Simulation summary

According to r2SCAN on r2SCAN+rVV10 geometries, a free-standing (001) slab of polar orthorhombic (Pca21) Hf₀.₅Zr₀.₅O₂ with 6 cation layers (polar axis c, Hf and Zr in alternate planes, 1×2 cell, with 2 × (OH⁻ added on the positive face and H⁺ added on the negative face), doped with 2 Y for Hf and 1 O vacancy per 53 Å² cell, dopants in the outermost cation layer at the polarization's negative face) (remark: not checked against measurements; sensitive to the arrangement of H) has a change in E_vac(positive polar face) − E_vac(negative polar face) due to doping of -0.77 eV.

According to PBEsol on r2SCAN+rVV10 geometries, a free-standing (001) slab of polar orthorhombic (Pca21) HfO₂ with 6 cation layers (polar axis c, 1×2 cell, with 2 × (OH⁻ added on the positive face and H⁺ added on the negative face), doped with 1 Ta for Hf and 1 N for O per 52 Å² cell, dopants in the outermost cation layer at the polarization's negative face) (remark: not checked against measurements; includes a lasting rearrangement of the host; sensitive to the arrangement of H) has a change in E_vac(positive polar face) − E_vac(negative polar face) due to doping of -1.42 eV.

According to PBEsol on r2SCAN+rVV10 geometries, a free-standing (001) slab of polar orthorhombic (Pca21) HfO₂ with 6 cation layers (polarization axis c, 1×2 in-plane supercell with 2 H⁺ bound to the negatively poled face and 2 OH⁻ to the positively poled face, 1 Ce replacing Hf per 52 Å² in the latter's outermost cation layer) (remark: not checked against measurements; sensitive to the arrangement of H) has a change in E_vac(positive polar face) − E_vac(negative polar face) due to doping of 0.02 eV.

At the r2SCAN on r2SCAN+rVV10 geometries level, a free-standing (001) slab of polar orthorhombic (Pca21) HfO₂ with 6 cation layers (P ∥ c, 1×2 supercell of area 52 Å², 2 OH⁻/H⁺ adsorbate pairs on the +/− polar faces, 2 Dy on Hf sites plus 1 V_O, dopants in the first cation layer at the + face) (remark: not checked against measurements; includes a lasting rearrangement of the host; sensitive to the arrangement of H) shows a change in E_vac(positive polar face) − E_vac(negative polar face) due to doping of 0.09 eV.

At the r2SCAN+rVV10 level, a free-standing (001) slab of polar orthorhombic (Pca21) HfO₂ with 6 cation layers (polar axis c, 1×2 cell, with 2 × (OH⁻ added on the positive face and H⁺ added on the negative face), doped with 1 La for Hf and 1 F for O per 52 Å² cell, dopants in the outermost cation layer at the polarization's negative face) (remark: not checked against measurements; sensitive to the arrangement of H) shows a change in E_vac(positive polar face) − E_vac(negative polar face) due to doping of 0.23 eV.

At the r2SCAN on r2SCAN+rVV10 geometries level, a free-standing (001) slab of polar orthorhombic (Pca21) HfO₂ with 6 cation layers (P ∥ c, 1×2 supercell of area 52 Å², 2 OH⁻/H⁺ adsorbate pairs on the +/− polar faces, 1 Be on Hf sites plus 1 V_O, dopants in the first cation layer at the + face) (remark: not checked against measurements; includes a lasting rearrangement of the host; sensitive to the arrangement of H) shows a change in E_vac(positive polar face) − E_vac(negative polar face) due to doping of 0.22 eV.

According to PBEsol on r2SCAN+rVV10 geometries, a free-standing (001) slab of polar orthorhombic (Pca21) HfO₂ with 6 cation layers (polar axis c, 1×2 cell, with 2 × (OH⁻ added on the positive face and H⁺ added on the negative face), doped with 1 Al for Hf and 1 interstitial H per 52 Å² cell, dopants in the outermost cation layer at the polarization's negative face) (remark: not checked against measurements; sensitive to the arrangement of H) has a change in E_vac(positive polar face) − E_vac(negative polar face) due to doping of -1.13 eV.

At the LDA on r2SCAN+rVV10 geometries level, a free-standing (001) slab of polar orthorhombic (Pca21) HfO₂ with 6 cation layers (P ∥ c, 1×2 supercell of area 52 Å², 2 OH⁻/H⁺ adsorbate pairs on the +/− polar faces, 2 Sc on Hf sites plus 1 V_O, dopants in the first cation layer at the + face) (remark: not checked against measurements; sensitive to the arrangement of H) shows a change in E_vac(positive polar face) − E_vac(negative polar face) due to doping of -0.12 eV.

At the LDA on r2SCAN+rVV10 geometries level, a free-standing (001) film of 6 cation layers cut from polar orthorhombic (Pca21) HfO2 (polar axis c, 1×2 cell, with 2 × (OH⁻ added on the positive face and H⁺ added on the negative face), doped with 2 Sm for Hf and 1 O vacancy per 52 Å² cell, dopants in the outermost cation layer at the polarization's negative face) (remark: not checked against measurements; sensitive to the arrangement of H) shows a change in E_vac(positive polar face) − E_vac(negative polar face) due to doping of 0.28 eV.

At the LDA on r2SCAN+rVV10 geometries level, a free-standing (001) slab of polar orthorhombic (Pca21) Hf₀.₅Zr₀.₅O₂ with 6 cation layers (polar axis c, Hf and Zr in alternate planes, 1×2 cell, with 2 × (OH⁻ added on the positive face and H⁺ added on the negative face), doped with 2 La for Hf and 1 O vacancy per 53 Å² cell, dopants in the middle layers) (remark: not checked against measurements; the doped film is only metastable; sensitive to the arrangement of H; its sign can depend on which middle layer the dopants took) shows a change in E_vac(positive polar face) − E_vac(negative polar face) due to doping of -0.07 eV.

According to PBEsol on r2SCAN+rVV10 geometries, a free-standing (001) slab of polar orthorhombic (Pca21) HfO₂ with 6 cation layers (polarization axis c, 1×2 in-plane supercell with 2 H⁺ bound to the negatively poled face and 2 OH⁻ to the positively poled face, 1 Zr replacing Hf per 52 Å² in the latter's outermost cation layer) (remark: not checked against measurements; sensitive to the arrangement of H) has a change in E_vac(positive polar face) − E_vac(negative polar face) due to doping of 0.02 eV.

According to LDA on r2SCAN+rVV10 geometries, a free-standing (001) slab of polar orthorhombic (Pca21) Hf₀.₅Zr₀.₅O₂ with 6 cation layers (polar axis c, Hf and Zr in alternate planes, 1×2 cell, with 2 × (OH⁻ added on the positive face and H⁺ added on the negative face), doped with 2 Gd for Hf and 1 O vacancy per 53 Å² cell, dopants in the outermost cation layer at the polarization's negative face) (remark: not checked against measurements; sensitive to the arrangement of H) has a change in E_vac(positive polar face) − E_vac(negative polar face) due to doping of -0.45 eV.

At the r2SCAN on r2SCAN+rVV10 geometries level, a free-standing (100) slab of polar orthorhombic (Pca21) Hf₀.₅Zr₀.₅O₂ with 6 cation layers (polar axis c, Hf and Zr in alternate planes, 1×2 cell, bare, doped with 1 Ti for Hf per 51 Å² cell, dopants in the middle layers) (remark: not checked against measurements; the doped film is only metastable; its sign can depend on which middle layer the dopants took) shows a change in the vacuum-level step ΔE_vac due to doping (high-E_vac minus low-E_vac surface, labeled before doping) of -0.01 eV.

At the PBEsol on r2SCAN+rVV10 geometries level, a free-standing (001) film of 6 cation layers cut from polar orthorhombic (Pca21) HfO2 (polar axis c, 1×2 cell, with 2 × (OH⁻ added on the positive face and H⁺ added on the negative face), doped with 1 Mg for Hf and 1 O vacancy per 52 Å² cell, dopants in the outermost cation layer at the polarization's negative face) (remark: not checked against measurements; sensitive to the arrangement of H) shows a change in E_vac(positive polar face) − E_vac(negative polar face) due to doping of -0.09 eV.

According to PBEsol on r2SCAN+rVV10 geometries, a free-standing (001) slab of polar orthorhombic (Pca21) HfO₂ with 6 cation layers (polar axis c, 1×2 cell, with 2 × (OH⁻ added on the positive face and H⁺ added on the negative face), doped with 1 Nb for Hf and 1 N for O per 52 Å² cell, dopants in the middle layers) (remark: not checked against measurements; sensitive to the arrangement of H; its sign can depend on which middle layer the dopants took) has a change in E_vac(positive polar face) − E_vac(negative polar face) due to doping of 0.13 eV.

At the PBEsol on r2SCAN+rVV10 geometries level, a free-standing (001) slab of polar orthorhombic (Pca21) HfO₂ with 6 cation layers (polarization axis c, 1×2 in-plane supercell with 2 H⁺ bound to the negatively poled face and 2 OH⁻ to the positively poled face, 1 Si replacing Hf per 52 Å² in the latter's outermost cation layer) (remark: not checked against measurements; sensitive to the arrangement of H) shows a change in E_vac(positive polar face) − E_vac(negative polar face) due to doping of -0.22 eV.

According to r2SCAN+rVV10, a free-standing (001) film of 6 cation layers cut from polar orthorhombic (Pca21) ZrO2 (polar axis c, 1×2 cell, with 2 × (OH⁻ added on the positive face and H⁺ added on the negative face), doped with 1 Ge for Zr per 53 Å² cell, dopants in the middle layers) (remark: not checked against measurements; sensitive to the arrangement of H; its sign can depend on which middle layer the dopants took) has a change in E_vac(positive polar face) − E_vac(negative polar face) due to doping of 0.86 eV.

At the LDA on r2SCAN+rVV10 geometries level, a free-standing (001) slab of polar orthorhombic (Pca21) HfO₂ with 6 cation layers (P ∥ c, 1×2 supercell of area 52 Å², 2 OH⁻/H⁺ adsorbate pairs on the +/− polar faces, 2 Nd on Hf sites plus 1 V_O, dopants in the first cation layer at the + face) (remark: not checked against measurements; sensitive to the arrangement of H) shows a change in E_vac(positive polar face) − E_vac(negative polar face) due to doping of -0.43 eV.

At the r2SCAN+rVV10 level, a free-standing (001) slab of polar orthorhombic (Pca21) ZrO₂ with 6 cation layers (P ∥ c, 1×2 supercell of area 53 Å², 2 OH⁻/H⁺ adsorbate pairs on the +/− polar faces, 1 Sr on Zr sites plus 1 V_O, dopants in the first cation layer at the + face) (remark: not checked against measurements; sensitive to the arrangement of H) shows a change in E_vac(positive polar face) − E_vac(negative polar face) due to doping of 0.57 eV.

At the LDA on r2SCAN+rVV10 geometries level, a free-standing (001) film of 6 cation layers cut from polar orthorhombic (Pca21) HfO2 (polar axis c, 1×2 cell, with 2 × (OH⁻ added on the positive face and H⁺ added on the negative face), doped with 1 Ca for Hf and 1 O vacancy per 52 Å² cell, dopants in the outermost cation layer at the polarization's negative face) (remark: not checked against measurements; sensitive to the arrangement of H) shows a change in E_vac(positive polar face) − E_vac(negative polar face) due to doping of 0.05 eV.

At the PBEsol on r2SCAN+rVV10 geometries level, a free-standing (001) slab of polar orthorhombic (Pca21) ZrO₂ with 6 cation layers (polar axis c, 1×2 cell, with 2 × (OH⁻ added on the positive face and H⁺ added on the negative face), doped with 2 N for O and 1 O vacancy per 53 Å² cell, dopants in the outermost cation layer at the polarization's negative face) (remark: not checked against measurements; sensitive to the arrangement of H) shows a change in E_vac(positive polar face) − E_vac(negative polar face) due to doping of -1.04 eV.